First-principles data

Task: estimate the r2SCAN+SOC result for the (110) face of MgHfIr2 (#123) (4.5 Å thick) (remark: doubtful: it includes the strain energy of another functional's geometry).
Answer: E_surf 1.98 J/m²

Q: What does HSE12+SOC give for the (110) face of RbAuC2 (#123) (12.6 Å thick)?
A: The theoretical smallest valence-to-conduction band gap at the same k-point is 3.001 eV.

Q: What does HSE give for neutral antisite Ta on the Al sublattice (Ta_{Al}) (next to 6 Al and 6 Ta) in ZrTa3Al2C2 (#156) (32-atom cell, μi = μi(pure element)) (remark: doubtful: it includes the strain energy of another functional's geometry)?
A: The E_f is 1.16 eV.

Q: What does HLE17 give for the (010) surface of MgBe2S3 (Cc) (16.4 Å film)?
A: The IP is 7.57 eV.

Task: estimate the LDA result for TiNbSi (Ima2) (remark: doubtful: it includes the strain energy of another functional's geometry).
Answer: ΔE_mix vs. I4/mcm Ti2Si and I4/mcm Nb2Si -26.05 meV per atom

Q: What does r²SCAN give for the (10-10) face of BaRh2In (#194) (12.0 Å thick)?
A: The theoretical electronic band gap is 0.00 eV.

Q: What does LDA+U give for a Ru atom occupying a Rh lattice site (Ru_{Rh}) in InRhF6 (#148) (1/4 substitution)?
A: The M_tot per cell is 1 μ_B and the maximum local spin moment is 0.817 μ_B.

Q: What does HSE give for the (001) face of NiSbTe (#198) (9.4 Å thick)?
A: The near-Fermi-level density of states (DOS, window half-width ≈ 0.2 eV) is 0.350 states/eV per atom.

Q: What does HSE give for the (001) surface of KAs (P212121) (11.5 Å film)?
A: The mean nearest-neighbour distance is 2.883 Å, the film thickness measured between the outermost atomic centers is 10.52 Å and the smallest interatomic separation is 2.485 Å.

Q: What does SCAN+rVV10 give for Y4CuIn (#11)?
A: The near-Fermi-level density of states (DOS, window half-width ≈ 0.4 eV) is 0.915 states/eV per atom.

Q: What does HSE give for Zr3Ir2NiZn2Ga (#8)?
A: The near-Fermi-level density of states (DOS, window half-width ≈ 0.4 eV) is 0.505 states/eV per atom.

Task: estimate the r2SCAN+SOC result for La6PSb5 (#12) (remark: doubtful: it includes the strain energy of another functional's geometry).
Answer: formation energy per atom -1.57 eV per atom

Task: estimate the GGA-PBEsol result for a La atom occupying a Sr lattice site (La_{Sr}) in SrPdIn4 (#11) (1/4 substitution).
Answer: substitution energy E_sub -0.51 eV

Q: What does GGA-PBEsol give for Mg2B (#12)?
A: The near-Fermi-level density of states (DOS, window half-width ≈ 0.4 eV) is 0.311 states/eV per atom.

Task: estimate the OFR2 result for the (110) face of Ir8Cu (#139) (11.4 Å thick) (remark: doubtful: it includes the strain energy of another functional's geometry).
Answer: E_surf 3.07 J/m²

Task: estimate the SevenNet-l3i5 (machine-learned potential) result for V substituting for Ti in TiNi7 (Fm-3m) (1 in 4).
Answer: substitution energy E_sub 0.82 eV

Q: What does PBEsol+D3 give for the (11-20) face of Cs2SiH6 (#164) (11.5 Å thick) (remark: doubtful: it includes the strain energy of another functional's geometry)?
A: The E_surf is 0.41 J/m².

Q: What does HISS give for Ba2Ir2S3O (#6)?
A: The theoretical electronic band gap is 0.00 eV.

Task: estimate the r²SCAN result for a neutral Zn vacancy in Rb2CdZn2S4 (C2/m) (36-atom cell, from the pure elements).
Answer: E_f 3.60 eV

Q: What does r²SCAN give for a neutral missing W atom (v_{W}) (site 3 of 6) in TiTaW14 (#65) (32-atom host supercell)?
A: The average outward movement of the atoms coordinating the defect site is -0.045 Å and the largest host-atom relaxation distance is 0.066 Å.

Task: estimate the HSE06+D3 result for a freestanding sheet of HfTiSSe3 (#12) (2-layer slab).
Answer: conduction band minimum below the vacuum level 5.23 eV

Q: What does PBEsol+DMFT give for a Li atom occupying a Si lattice site (Li_{Si}) in CsCl-type CoSi (#221) (1/16 substitution)?
A: The largest screened d-shell local moment in the paramagnetic phase is 0.275 μ_B and the maximum instantaneous local moment of a d shell is 1.322 μ_B.

Task: estimate the r²SCAN result for an As atom occupying a Te lattice site (As_{Te}) in Ra2TeF2 (#139) (1/5 substitution) (remark: doubtful: the cell's symmetry or starting geometry may have kept it from a lower structure).
Answer: average of the 20 shortest interatomic distances from the doping site 4.103 Å

Q: What does r2SCAN+SOC give for the (100) face of BaRhPtIn2 (#129) (4.6 Å thick) (remark: doubtful: it includes the strain energy of another functional's geometry)?
A: The E_surf is 0.82 J/m².